crystal & space group & method & remark & result \\
\hline
CsOsH2Br8 & P-1 & r²SCAN+rVV10 & - & site-averaged Os spin moment (incl. induced contributions) 3 μB \\
HoFe2Ge2 & I4/mmm & r²SCAN & - & site-averaged Fe spin moment (incl. induced contributions) 2.63 μB \\
MnCrWO$_6$ & P$\bar{1}$ & r²SCAN+U & - & site-averaged Cr spin moment (incl. induced contributions) 3 μB \\
FeAlF$_6$ & P$\bar{3}$1c & r²SCAN+U & - & site-averaged Fe spin moment (incl. induced contributions) 5 μB \\
Eu(H$_2$SO$_4$)$_2$(HSO$_4$)$_2$ & P$\bar{1}$ & r²SCAN+U & - & site-averaged Eu spin moment (incl. induced contributions) 7 μB \\
NiPS & Pmn2$_1$ & r²SCAN & - & site-averaged Ni spin moment (incl. induced contributions) 0.59 μB \\
Na$_3$CrH$_7$ & Cm & r²SCAN & - & site-averaged Cr spin moment (incl. induced contributions) 2 μB \\
Zr$_2$Mn & C2/m & r²SCAN & With all its spins parallel, the crystal lies 10 meV per spin above this order in r2SCAN, which is far less than in the model. So its spins don't follow the model, and none of these values can be relied on & site-averaged Mn spin moment (incl. induced contributions) 2.79 μB \\
EuSi & Cmcm & r²SCAN+U & - & site-averaged Eu spin moment (incl. induced contributions) 7.17 μB \\
Li$_3$Mn$_4$PaO$_{12}$ & Im$\bar{3}$ & r²SCAN+U & - & site-averaged Mn spin moment (incl. induced contributions) 3 μB \\
FrFe$_2$Cl$_8$ & C2/m & r²SCAN & - & site-averaged Fe spin moment (incl. induced contributions) 4.47 μB \\
gillespite II (BaFeSi$_4$O$_{10}$) & - & r²SCAN+U & - & site-averaged Fe spin moment (incl. induced contributions) 4 μB \\
SmCrTeO6 & P-31c & r²SCAN+U & - & site-averaged Cr spin moment (incl. induced contributions) 3 μB \\
MnAl$_2$WO$_8$ & Cmmm & r²SCAN+U & - & site-averaged Mn spin moment (incl. induced contributions) 3 μB \\
TiBr$_2$ & P$\bar{3}$m1 & r²SCAN+U+rVV10 & - & site-averaged Ti spin moment (incl. induced contributions) 2 μB \\
GdBiO$_3$ & R$\bar{3}$ & r²SCAN & - & site-averaged Gd spin moment (incl. induced contributions) 7 μB \\
rock-salt EuS & Fm-3m & r²SCAN+U & - & site-averaged Eu spin moment (incl. induced contributions) 6.99 μB \\
K4RhO4 & C2/m & r²SCAN & - & site-averaged Rh spin moment (incl. induced contributions) 3 μB \\
Ba$_3$Y$_2$OsO$_9$ & P$\bar{3}$m1 & r²SCAN & - & site-averaged Os spin moment (incl. induced contributions) 1.97 μB \\
pyrophanite (MnTiO3) & R-3 & r²SCAN & - & site-averaged Mn spin moment (incl. induced contributions) 4.95 μB \\
SrLaMnFeO6 & Cm & r²SCAN+U & - & site-averaged Mn spin moment (incl. induced contributions) 3 μB; site-averaged Fe spin moment (incl. induced contributions) 5 μB \\
FrEuBr$_3$ & Cmcm & r²SCAN+U & - & site-averaged Eu spin moment (incl. induced contributions) 6.96 μB \\
MgNiO$_2$ & R$\bar{3}$m & r²SCAN+U & - & site-averaged Ni spin moment (incl. induced contributions) 2 μB \\
NiIr$_2$Pt & Pmm2 & r²SCAN & - & site-averaged Ni spin moment (incl. induced contributions) 0.77 μB \\